Simulation summary

ScNiRuSn intermetallic (F-43m) by DFT (r2SCAN) -> magnetic polarization J 0.18 T, Fermi-level spin polarization 62 %
MoNi14Cu (P4/mmm) by DFT (r2SCAN) -> magnetic polarization J 0.50 T, Fermi-level spin polarization -70 %
Cs2Pu3O8(SeO3)2 (P-1) by DFT (r2SCAN) -> magnetic polarization J 0.17 T
PaTi6Sn4 intermetallic (R-3m) by DFT (r2SCAN) -> magnetic polarization J 0.23 T, Fermi-level spin polarization -35 %
Y5Si4 (Pnma) by DFT (r2SCAN) -> magnetic polarization J 0.13 T, Fermi-level spin polarization 8 %
Ba2Rh4Sn3Bi (P-4m2) by DFT (r2SCAN) -> magnetic polarization J 0.016 T, Fermi-level spin polarization 16 %
La5AgPb3 intermetallic (P6_3/mcm) by DFT (r2SCAN) -> magnetic polarization J 0.079 T, Fermi-level spin polarization 85 %